First-principles data

formula  symmetry  theory  remark  result
trigonal Sm2Rh11  P-3m1  DFT (PBE)  -  calculated density 10.97 g/cm³; formation energy with respect to competing phases 78 meV atom⁻¹; N(E_F) 1.60 per eV per atom
Ge2SiO6  P42/mnm  r²SCAN+rVV10  -  B_0 278 GPa
monoclinic RuMoCl6  C2  r²SCAN+U+rVV10  the magnetic order is undecided  largest atom-resolved magnetic moment 2.12 μ_B; volume magnetization μ_0M 0.00 T; FM stabilisation energy against the most favourable competing order -1 meV per magnetic atom
tetragonal Ba2La2Cu2Ti2O11  P4/mmm  a test of r²SCAN's magnetic order (no splitting calculated)  -  HSE06 mean altermagnetic band splitting 0.000 eV